Computed values

- SnTaGe₂ in P3m1: DFT-PBE volumetric mass density 6.628 g/cm3, mean nearest-neighbour distance 2.575 angstrom, unit-cell parameter a 4.227 angstrom, lattice constant c 7.203 angstrom, mean distance d$_{avg}$ of the 4 nearest atoms from the Ta site 2.563 angstrom